Compound	Space group	System	Theory	Cubic-to-harmonic force ratio in percent at classical thermal displacements	Percentage of the inverse lifetime of heat-carrying phonons due to four-phonon collisions	Coherence contribution to lattice thermal conductivity in percent
Ca₂Pd₃O₈ (calcium palladium oxide)	C2/m, monoclinic	600 K	r2SCAN	20	7	4
MgZrRhAl intermetallic	F-43m, cubic	300 K	r2SCAN	12	4	3